First-principles data

formula  functional  remark  result
Pm-3m PrHg (111) on P-6m2 InSe (0001)  r²SCAN+rVV10  -  shortest distance across 2.84 Å; interface dipole -2.78 eV
Aea2 Si2CN4 (100) on Im-3m Ta (100)  r²SCAN+rVV10  an idealized interface; this method failed its lab check  inverse interface capacitance with relaxed ions -1.8 m²/F; added equivalent oxide thickness with relaxed ions -0.6 Å